Calculated properties

tetragonal AcAg2Bi2 (space group P4/nmm) by r2SCAN+rVV10 => computed band gap 0.00 eV
triclinic AlVO3 (space group P-1) by r2SCAN+U => largest atomic moment 1.49 μB, magnetisation 0.00 T, lead of parallel spins over the best other order -25 meV per magnetic atom
antiperovskite Ca3BiN (space group Pm-3m) by r2SCAN => net moment 0.00 μB per atom
A15 V3Ir by r2SCAN => net moment 0.00 μB per atom
beta1-divanadium hydride by the RPA on a reaction (on r2SCAN's orbitals) => energy to give off H2 by the RPA 0.80 eV per molecule
hexagonal CoRuGa (space group P63/mmc) by OFR2 => energy of formation 0.03 eV per atom
monoclinic AgAsO3 (space group C2/m) by r2SCAN => energy of formation -0.98 eV per atom
orthorhombic TeSeO4 (space group Ima2) by HSE06 => computed least direct gap 4.31 eV
Fe2Al3Si (space group Fd-3m) by r2SCAN => volume 12.9 Å³ per atom
2H-tungsten ditelluride by r2SCAN+rVV10 => volume 25.7 Å³ per atom
Ba3Y2O5F2 (space group I4/mmm) by r2SCAN => bulk modulus 92 GPa
Ti3MoN4 (space group Pm-3m) by r2SCAN => density 6.37 g/cm³, energy above competing phases 95 meV/atom, cohesive energy 6.35 eV/atom, states at Fermi level 0.56 per eV per atom
orthorhombic thallium(III) sulfide(021) slab (space group Cmc21) by r2SCAN+rVV10 => surface energy 0.32 J/m²
rhombohedral Zn3In2Te6 (space group R3) by r2SCAN => density 5.57 g/cm³, energy above competing phases 19 meV/atom, cohesive energy 2.59 eV/atom
Ge3SiTe4 (space group Pm-3m) by r2SCAN+rVV10 => density 6.12 g/cm³, energy above competing phases 126 meV/atom, cohesive energy 3.32 eV/atom, states at Fermi level 0.03 per eV per atom
orthorhombic V2Rh5Si(100) slab (space group Pbam) by r2SCAN => surface energy 2.32 J/m²